At the r2SCAN+rVV10 level, C13H19NO3 (space group P21, monoclinic) shows a single-crystal elastic constant C11 of 21.9 GPa, a single-crystal elastic constant C12 of 7.8 GPa, a single-crystal elastic constant C13 of 14.0 GPa, a single-crystal elastic constant C22 of 23.4 GPa, a single-crystal elastic constant C23 of 11.8 GPa and a single-crystal elastic constant C33 of 25.7 GPa.
According to r2SCAN meta-GGA, zirconium silver carbide (Zr2AgC) (space group Cmcm, orthorhombic) has a single-crystal elastic constant C11 of 268 GPa, a single-crystal elastic constant C12 of 73.0 GPa, a single-crystal elastic constant C13 of 84.2 GPa, a single-crystal elastic constant C22 of 189 GPa, a single-crystal elastic constant C23 of 99.3 GPa and a single-crystal elastic constant C33 of 273 GPa.
According to r2SCAN+U, nickel uranium oxide (NiUO4) (space group Imma, orthorhombic) has a single-crystal elastic constant C44 of 58.8 GPa, a single-crystal elastic constant C55 of 22.9 GPa and a single-crystal elastic constant C66 of 59.0 GPa.
According to r2SCAN+rVV10, AuTe2Cl (space group Cmcm) has a single-crystal elastic constant C11 of 120 GPa, a single-crystal elastic constant C12 of 15.7 GPa, a single-crystal elastic constant C13 of 48.4 GPa, a single-crystal elastic constant C22 of 57.6 GPa, a single-crystal elastic constant C23 of 23.6 GPa and a single-crystal elastic constant C33 of 69.3 GPa.
At the r2SCAN meta-GGA level, the Sc-Co-Ir compound Sc2CoIr (space group Fm-3m, cubic) shows a single-crystal elastic constant C11 of 233 GPa, a single-crystal elastic constant C12 of 91.5 GPa and a single-crystal elastic constant C44 of 72.0 GPa.
At the r2SCAN meta-GGA level, strontium ruthenium rhodium germanide (Sr2RuRhGe2) (space group P-4m2, tetragonal) shows a single-crystal elastic constant C11 of 150 GPa, a single-crystal elastic constant C12 of 44.6 GPa, a single-crystal elastic constant C13 of 28.7 GPa, a single-crystal elastic constant C33 of 33.2 GPa, a single-crystal elastic constant C44 of 29.6 GPa and a single-crystal elastic constant C66 of 70.6 GPa.
According to r2SCAN meta-GGA, ordered Cu3Ta0.5Nb0.5S4 (space group P-4m2, tetragonal) has a single-crystal elastic constant C11 of 76.9 GPa, a single-crystal elastic constant C12 of 36.6 GPa, a single-crystal elastic constant C13 of 14.7 GPa, a single-crystal elastic constant C33 of 98.8 GPa, a single-crystal elastic constant C44 of 20.2 GPa and a single-crystal elastic constant C66 of 42.1 GPa.
At the r2SCAN meta-GGA level, ordered ScAs0.75P0.25 (space group Cmmm, orthorhombic) shows a single-crystal elastic constant C44 of 51.0 GPa, a single-crystal elastic constant C55 of 86.6 GPa and a single-crystal elastic constant C66 of 50.9 GPa.
According to r2SCAN meta-GGA, the Mn-Ag-Al compound Mn2AgAl3 (space group P4/mmm, tetragonal) has a single-crystal elastic constant C11 of 205 GPa, a single-crystal elastic constant C12 of 37.2 GPa, a single-crystal elastic constant C13 of 79.8 GPa, a single-crystal elastic constant C33 of 128 GPa, a single-crystal elastic constant C44 of 78.2 GPa and a single-crystal elastic constant C66 of 72.5 GPa.
At the r2SCAN meta-GGA level, LaPd (space group Pnma) shows a single-crystal elastic constant C11 of 90.5 GPa, a single-crystal elastic constant C12 of 61.5 GPa, a single-crystal elastic constant C13 of 53.1 GPa, a single-crystal elastic constant C22 of 90.9 GPa, a single-crystal elastic constant C23 of 70.6 GPa and a single-crystal elastic constant C33 of 99.1 GPa.
At the r2SCAN+rVV10 level, C6H9NO5S (space group P21, monoclinic) shows a single-crystal elastic constant C44 of 9.8 GPa, a single-crystal elastic constant C55 of 6.5 GPa, a single-crystal elastic constant C66 of 6.6 GPa, a single-crystal elastic constant C15 of -0.5 GPa, a single-crystal elastic constant C25 of -0.9 GPa and a single-crystal elastic constant C35 of -4.4 GPa.
According to r2SCAN meta-GGA, Y6C3OS2 (space group C2/m, monoclinic) has a single-crystal elastic constant C46 of 6.9 GPa.
According to r2SCAN+rVV10, Ta6O13(TeO3)2 (space group P63/m, hexagonal) (remark: elastically unstable) has a single-crystal elastic constant C11 of 218 GPa, a single-crystal elastic constant C12 of 229 GPa, a single-crystal elastic constant C13 of 27.9 GPa, a single-crystal elastic constant C33 of 164 GPa and a single-crystal elastic constant C44 of 59.9 GPa.
At the r2SCAN meta-GGA level, ordered Sc3AsSe1.5S0.5 (space group C2/m, monoclinic) shows a single-crystal elastic constant C44 of 85.4 GPa, a single-crystal elastic constant C55 of 50.9 GPa, a single-crystal elastic constant C66 of 44.5 GPa, a single-crystal elastic constant C15 of 17.9 GPa, a single-crystal elastic constant C25 of -9.2 GPa and a single-crystal elastic constant C35 of -7.8 GPa.
At the r2SCAN meta-GGA level, SrZrO2S (space group P4mm, tetragonal) shows a single-crystal elastic constant C11 of 199 GPa, a single-crystal elastic constant C12 of 67.4 GPa, a single-crystal elastic constant C13 of 72.4 GPa, a single-crystal elastic constant C33 of 93.2 GPa, a single-crystal elastic constant C44 of 31.7 GPa and a single-crystal elastic constant C66 of 79.3 GPa.
At the r2SCAN meta-GGA level, perovskite strontium hafnium sulfide shows a single-crystal elastic constant C44 of 36.7 GPa, a single-crystal elastic constant C55 of 30.5 GPa and a single-crystal elastic constant C66 of 51.0 GPa.